Simulation summary

We ran HSE06 (VASP, on relaxed structures, arrangements: 3, test path: True) on the O hop in SiO<sub>2</sub> (amorphous, model A, path Si(4+)-O-Si(4+), across #1, Si-O-Si 119 deg) and found that its migration barrier is 1.36 eV.
When S hopping along Si⁰-Si²⁺-O at a Si(001)/SiO2 interface, model B (entry 55: Si-Si 2.36 Å, Si-O-Si 153°) at -1.5% strain is calculated with r2SCAN (VASP, on a learned potential's structure, cutoff ev: 600, mesh: 3), the migration barrier is 3.17 eV.